Formula, Space group, System, Functional, Remark, Result
crystalline InGaZnO4 (R3m) at a substitutional Tl doping level of 1.4×10²¹/cm³ (Ga-site fraction 11.1%), -, "crystalline, Ga and Zn in distinct layers, ordered neutral dopants, lattice constants fixed at pristine r2SCAN values, SOC neglected", TASK on r²SCAN geometries, not checked against measurements, ΔE of the lowest split CBM level (doped minus undoped) -0.289 eV; spectral weight of the lowest level of the split conduction band edge 91 %; conduction band edge shift ΔE_c on doping (second-lowest split level) 1.687 eV; CB-edge spectral weight in the 2nd-lowest split level 7 %
"layered hexagonal AlN co-doped with 12.5 cat% B and 12.5 cat% Y, held flat", -, "stress-free, Al36B6Y6N48 SQS supercell, one configuration", r²SCAN+rVV10, not checked against measurements, energy referenced to the wurtzite polymorph 278.2 meV per formula unit
"tetragonal (P42/nmc) HfO2 with Y on 6.25% of the cation sites and compensating vacancies on 1.56% of the O sites, with the dopants filling adjacent cation planes in turn, normal to the polar phase's c axis", -, "stress-free, Hf30Y2O63 cell", HSE06, "not checked against measurements; the tetragonal cell is distorted, and is tetragonal only on average", theoretical energy band gap (counting any defect levels) 6.2 eV
amorphous Al2O3 surface bearing 7.2 OH groups per nm², -, "reaction Mo(MeCp)(CO)2(NO) → Mo(MeCp)(CO)(NO)* + CO (Mo(MeCp)(CO)2(NO) = dicarbonyl(methylcyclopentadienyl)(nitrosyl)molybdenum) at a full inhibitor layer of acetylacetone (enol) (bound by Hacac + OH* → C5H7O2* + H2O; 3.6 per nm²), in-plane cell area 1.11 nm²", r²SCAN+rVV10, "not checked against measurements; a surface atom is drawn up, over an unknown barrier; an unconfirmed saddle; one patch of a glass that a learned potential made; the slab has a lower form", "E_TS − E(separated reactants) 1.90 eV; reaction barrier from the adsorbed state 2.54 eV; shift of the transition-state energy by the inhibitor, inhibited less uninhibited surface, each at its best site 1.80 eV"
gaseous InMe2(acac), -, name: (acetylacetonato)dimethylindium, ωB97M-V//ωB97X-D3(BJ), -, energy of the optimised cation relative to the vertically ionised molecule -0.48 eV
SiH3⁺ + O + 2e⁻ channel in electron ionization of gaseous SiH3O, -, parent molecule: siloxy radical, B2GP-PLYP-D3(BJ)//ωB97X-D3(BJ), not checked against measurements, thermochemical threshold at 0 K 12.51 eV
"HCN adsorbed on the Al(CH3)-precovered (7.5 nm⁻²), Al/Ni-terminated NiAl(110) surface", -, slab cell with a surface area of 0.94 nm², r²SCAN+rVV10//rev-vdW-DF2, the same calculation in rev-vdW-DF2 missed its lab check on clean surfaces; an adsorbed state may be short-lived, ΔE_ads (negative for stable adsorption) -0.64 eV; change in adsorption energy relative to the clean surface (positive = weaker binding) 0.88 eV
baddeleyite (zirconia), -, "H_i–N_O, charge +2, at a 3-fold site of O, C1 symmetry, atom: the defect's N, with 1 H, 1 O and 2 Zr as neighbours", r2SCAN, -, "ω_E (stiffest axis, all other atoms clamped) 987 cm-1; Einstein wavenumber along the intermediate principal axis (all other atoms fixed) 703 cm-1; lowest vibrational wavenumber from the single-atom partial Hessian (all other atoms frozen) 526 cm-1"
4H-silicon carbide, -, "point defect In_C, 4H, C(h) site, q = +2, 3 unpaired e⁻, no phonon–carrier scattering, defect density 1e20 cm⁻³, RTA at 300 K", HSE06 (partly with r²SCAN force constants) + T-matrix and Boltzmann transport, "the same calculation in r2SCAN missed its lab check on dopants that give free carriers; the defect's scattering is probably a little low; leaves out scattering by the defect's spin or reorientation; from a small supercell, whose images affect the defect strongly", frequency up to which the spectral thermal conductivity integrates to 50% of κ_lat 4.4 THz; MFP below which phonons contribute 50% of the lattice thermal conductivity 220 nm
H interstitial in amorphous In-Ga-Zn-O (In:Ga:Zn = 2:3:1), -, realization no. 6 of the 174-atom cell, HSE06 (relaxed in HSE06) + transition-state theory with r²SCAN prefactors, "a learned potential made the glass; the activation energy is too high, to judge by measurements", "E_a(D) of the defect (q = +1, 100–400 °C) 1.40 eV; log10 of the frequency factor D_0 for diffusion in cm²/s, charge +1, 100–400 °C -2.3"
interstitial H at the metastable form of the coincidence interface of NiAl(110) with N-terminated wurtzite AlN(000-1), -, "areal solute density 1/0.93 nm⁻², commensurate 8:11 surface cells, θ = 12.4°, ε(AlN) = 3.7%, -2.7%", r2SCAN, "not checked against measurements; an idealized interface, with no sites tried inside the AlN; the clean interface may be only metastable; the conductor would break within itself first; the fracture surfaces are metastable; includes a transfer of charge that parted faces wouldn't have", interstitial-solute segregation energy to the AlN fracture surface from bulk NiAl (negative for favorable segregation) -3.22 eV
wurtzite aluminum nitride, "P63mc, hexagonal", "point defect Pd_i, at the energy minimum of the migration path", PBEsol, not checked against measurements, "P_min (q = 0), lowest principal value of the elastic dipole tensor P_ij (P > 0 for expansion) 18.9 eV; median of the three elastic dipole tensor eigenvalues for the defect with charge 0 (positive when the crystal tends to expand) 19.7 eV; highest principal component of the elastic dipole tensor, P_max (charge state 0, positive for expansion of the host) 24.6 eV"